Crystal, Case, Theory, Remark, Transition-state energy (relative to the separated reactants) [eV], Activation barrier (from the adsorbed state) [eV]
a-SiO2 with an OH site density of 4.1 sites/nm², "reaction [C2H3O2]* + MoO2Cl2 → Cl* + [C2H3O2]MoO2Cl at a full inhibitor layer of acetic acid (bound by AcOH + OH* → C2H3O2* + H2O; 3.4 per nm²), 1.45 nm² supercell", optB88-vdW//r2SCAN+rVV10, not checked against measurements; a higher saddle may lie on the way; an unconfirmed saddle; one patch of a glass that a learned potential made; the slab has a lower form, 0.72, 1.53